Computed values

- Mg5Zn (P2/m), Li substitutional on Zn, on 1 of 4 sublattice sites: PET-MAD-S 1.6 (machine-learned potential) substitution energy -0.11 eV
- AlSb (F-43m), Ge substituting for Sb, 1 in 16: LAK (remark: doubtful: it includes the strain energy of another functional's geometry) substitution energy 1.11 eV
- HfTiS2Se2 (Pm), P substitutional on S (next to 2 Hf and 1 Ti), on 1 of 8 sublattice sites: PBE+D3(BJ) substitution energy 2.22 eV
- Chevrel-phase LaMo6S8, Br substitutional on S (4-fold site), on 1 of 16 sublattice sites: r2SCAN substitution energy 0.55 eV
- Hf2TiCN2 (P3m1), B substitutional on C, on 1 of 4 sublattice sites: PBEsol substitution energy 0.90 eV
- Hf2S (P63/mmc), Br substituting for S, 1 in 8: PBE substitution energy 2.52 eV
- Ti4CN3 (P4/mmm), S substituting for N (site 2 of 2), 1 in 12: PBE substitution energy 2.42 eV
- RuAl2 (Fddd), Cd substituting for Al, 1 in 16: PBE substitution energy 2.45 eV
- HfTa2Nb2C5 (Cm), N substitutional on C (next to 3 Nb and 3 Ta), on 1 of 15 sublattice sites: r2SCAN substitution energy -0.99 eV
- HfTiSi4 (F222), Mg substitutional on Ti, on 1 of 6 sublattice sites: PBE substitution energy 2.58 eV
- La5Pb3 (P63/mcm), K substituting for La (8-fold site), 1 in 20: PBEsol (remark: doubtful: it includes the strain energy of another functional's geometry) substitution energy 1.19 eV
- ZrTaN2 (P-6m2), Ti substituting for Zr, 1 in 9: PBEsol substitution energy 0.10 eV
- Sr2MgB2S6 (C2/m), N substitutional on S (3-fold site), on 1 of 18 sublattice sites: PBE (remark: doubtful: it includes the strain energy of another functional's geometry) substitution energy 1.39 eV
- GaB5P3As3 (P3m1), Ge substituting for B (site 3 of 5), 1 in 15: PBEsol substitution energy 1.47 eV
- Ba2TiNbO6 (Cmmm), P substituting for O (next to 2 Ti), 1 in 18: PBEsol substitution energy 5.97 eV
- HfTiN2 (P4/mmm), Sc substitutional on Ti, on 1 of 8 sublattice sites: optB88-vdW (remark: doubtful: it includes the strain energy of another functional's geometry) substitution energy -0.96 eV